tetragonal CoFeY2Si2 (P-4m2) | r²SCAN | ⟨q_Bader⟩(Y) 1.54 e | ⟨q_Bader⟩(Fe) -0.44 e | ⟨q_Bader⟩(Co) -0.60 e | ⟨q_Bader⟩(Si) -1.01 e
monoclinic Ga2NiNa3O6 (C2/m) | r2SCAN+U | ⟨q_Bader⟩(Na) 0.86 e | ⟨q_Bader⟩(Ni) 1.42 e | ⟨q_Bader⟩(Ga) 1.95 e | ⟨q_Bader⟩(O) -1.31 e
Zr3Au4Ga2 (C2/m) | r²SCAN | ⟨q_Bader⟩(Zr) 1.51 e | ⟨q_Bader⟩(Au) -1.16 e | ⟨q_Bader⟩(Ga) 0.05 e
monoclinic NaK3Rb2I6 (C2/m) | r2SCAN+rVV10 | ⟨q_Bader⟩(Rb) 0.81 e | ⟨q_Bader⟩(K) 0.83 e | ⟨q_Bader⟩(Na) 0.88 e | ⟨q_Bader⟩(I) -0.83 e
rhombohedral Fe7Sc3B2 (R-3m) | r²SCAN | ⟨q_Bader⟩(Sc) 1.48 e | ⟨q_Bader⟩(Fe) -0.40 e | ⟨q_Bader⟩(B) -0.84 e
KCr3S5 (C2/m) | r²SCAN | ⟨q_Bader⟩(K) 0.83 e | ⟨q_Bader⟩(Cr) 1.40 e | ⟨q_Bader⟩(S) -1.01 e
CaBiO3 (P21/c) | r²SCAN | ⟨q_Bader⟩(Ca) 1.61 e | ⟨q_Bader⟩(Bi) 2.25 e | ⟨q_Bader⟩(O) -1.29 e
triclinic CsFePO4·6H2O (P1) | r2SCAN+U | ⟨q_Bader⟩(Cs) 0.91 e | ⟨q_Bader⟩(Fe) 1.56 e | ⟨q_Bader⟩(H) 0.65 e | ⟨q_Bader⟩(P) 3.86 e | ⟨q_Bader⟩(O) -1.41 e
orthorhombic Rh3NiMn (Pnma) | r²SCAN | ⟨q_Bader⟩(Mn) 0.88 e | ⟨q_Bader⟩(Ni) 0.13 e | ⟨q_Bader⟩(Rh) -0.34 e
monoclinic MgP3O9 (Cc) | r²SCAN | ⟨q_Bader⟩(Mg) 1.80 e | ⟨q_Bader⟩(P) 3.89 e | ⟨q_Bader⟩(O) -1.50 e
marcasite LiO2 (Pnnm) | r²SCAN | ⟨q_Bader⟩(Li) 0.90 e | ⟨q_Bader⟩(O) -0.45 e
monoclinic Y4AsP2S (P2/m) | r²SCAN | ⟨q_Bader⟩(Y) 1.83 e | ⟨q_Bader⟩(As) -1.86 e | ⟨q_Bader⟩(P) -1.96 e | ⟨q_Bader⟩(S) -1.55 e
tetragonal NiCo2YB (P4/mmm) | r²SCAN | ⟨q_Bader⟩(Y) 1.63 e | ⟨q_Bader⟩(Co) -0.27 e | ⟨q_Bader⟩(Ni) -0.41 e | ⟨q_Bader⟩(B) -0.68 e
tetragonal Al2Rh2La (I4/mmm) | r²SCAN | ⟨q_Bader⟩(La) 1.53 e | ⟨q_Bader⟩(Rh) -2.51 e | ⟨q_Bader⟩(Al) 1.74 e
cubic AlZnCoTi (F-43m) | r²SCAN | ⟨q_Bader⟩(Ti) 1.26 e | ⟨q_Bader⟩(Co) -1.73 e | ⟨q_Bader⟩(Zn) -0.93 e | ⟨q_Bader⟩(Al) 1.39 e
tetragonal In4La5Ba (P4/mmm) | r²SCAN | ⟨q_Bader⟩(Ba) 0.48 e | ⟨q_Bader⟩(La) 0.93 e | ⟨q_Bader⟩(In) -1.28 e
triclinic PbKO2 (P-1) | r²SCAN | ⟨q_Bader⟩(K) 0.83 e | ⟨q_Bader⟩(Pb) 1.59 e | ⟨q_Bader⟩(O) -1.21 e
trigonal ZrHfSbAs (P-3m1) | r²SCAN | ⟨q_Bader⟩(Hf) 1.59 e | ⟨q_Bader⟩(Zr) 1.55 e | ⟨q_Bader⟩(Sb) -1.33 e | ⟨q_Bader⟩(As) -1.81 e
rhombohedral SnRu3Sc4 (R-3m) | r²SCAN | ⟨q_Bader⟩(Sc) 1.49 e | ⟨q_Bader⟩(Ru) -1.60 e | ⟨q_Bader⟩(Sn) -1.13 e
Zr6Ru7Al16 (Fm-3m) | r²SCAN | ⟨q_Bader⟩(Zr) 1.31 e | ⟨q_Bader⟩(Ru) -4.33 e | ⟨q_Bader⟩(Al) 1.41 e
monoclinic Pd2SrF8 (C2/m) | r²SCAN | ⟨q_Bader⟩(Sr) 1.77 e | ⟨q_Bader⟩(Pd) 1.62 e | ⟨q_Bader⟩(F) -0.63 e
trigonal Rh20La6P13 (P-3) | r²SCAN | ⟨q_Bader⟩(La) 1.57 e | ⟨q_Bader⟩(Rh) -0.25 e | ⟨q_Bader⟩(P) -0.34 e
orthorhombic Sn2ZnPt2RhY3 (Amm2) | r²SCAN | ⟨q_Bader⟩(Y) 1.74 e | ⟨q_Bader⟩(Rh) -1.23 e | ⟨q_Bader⟩(Pt) -1.85 e | ⟨q_Bader⟩(Zn) -0.13 e | ⟨q_Bader⟩(Sn) -0.07 e
monoclinic HfY2LaN4 (P2/m) | r²SCAN | ⟨q_Bader⟩(La) 1.68 e | ⟨q_Bader⟩(Y) 1.88 e | ⟨q_Bader⟩(Hf) 2.25 e | ⟨q_Bader⟩(N) -1.92 e